Computed values

HSE06@PBE run on GeSi5N8 [Pm] finished: theoretical smallest direct gap = 5.827 eV
DFT (PBEsol) run on zinc blende boron antimonide (remark: without LO-TO splitting) finished: highest zone-center phonon = 599 cm⁻¹
PBE+D3(BJ) run on Pt4S3Se3Te2 [P3m1] finished: volume = 20.3 Å³ per atom
DFT (PBEsol) run on hafnium zirconium titanium nitride HfZr2Ti2N5 [R-3m] finished: lattice constant a = 3.128 Å, lattice constant c = 38.02 Å, density = 8.143 g/cm³, mean distance to the nearest neighbour = 2.187 Å, shortest distance from Hf to its first shell of neighbours = 2.214 Å, longest distance from Hf to its first shell of neighbours = 2.214 Å